At the r2SCAN meta-GGA level, Si_Ga substitutional defect at a 30° Shockley partial with Ga core in GaSb (space group F-43m) (Burgers vector 1/6⟨112⟩, line along ⟨110⟩, glide plane (111), core structure: glide set, with its core atoms paired along the line, one defect per 17.3 Å of line) shows a distance between silicon and its closest atom in the bulk, charge +1 of 2.63 Å and a q_Löwdin(Si), bulk, defect charge +1 of 0.02 e.